Computed values

formula	symmetry	method	remark	result
Ge	R-3m	HSE06	-	calculated band-gap energy 0.00 eV
cubic carbon dioxide	Fm-3m, cubic	r2SCAN	doubtful: it includes the strain energy of another functional's geometry	ΔEf 2.49 eV atom⁻¹